r²SCAN+rVV10 run on Pbca Hf0.5Zr0.5O2 doped with 6.25% Sn on the cation sublattice plus 3.12% uncompensated vacancies on the O sublattice, fully relaxed Hf15Zr15Sn2O62 supercell, one special quasi-random structure finished: effective coordination number of tin = 5.0, average bond length of Sn = 2.283 angstrom, effective coordination number of hafnium = 6.7, average bond length of Hf = 2.126 angstrom, effective coordination number of zirconium = 6.7, average bond length of Zr = 2.146 angstrom
r²SCAN+rVV10 run on Sn-doped monoclinic Hf0.5Zr0.5O2 (P21/c) with 12.5% of cation sites substituted, fully relaxed Hf14Zr14Sn4O64 supercell, one special quasi-random structure finished: effective coordination number of tin = 6.5, average bond length of Sn = 2.112 angstrom, effective coordination number of hafnium = 6.7, average bond length of Hf = 2.127 angstrom, effective coordination number of zirconium = 6.7, average bond length of Zr = 2.138 angstrom